Calculated properties

r²SCAN+rVV10 gives the reaction MoOCl4 → MoOCl3* + Cl* (with one of the surface's O pulled off it and onto the Mo in the product's settled form) on amorphous HfO2 with 6.7 F per nm² (1.19 nm² cell) (remark: this method missed its lab check on barriers; a lower path may exist; an unconfirmed saddle; one patch of a glass that a learned potential made; the slab has a lower form) an activation barrier (from the adsorbed state) of 0.95 eV and a transition-state energy (relative to the separated reactants) of -0.72 eV.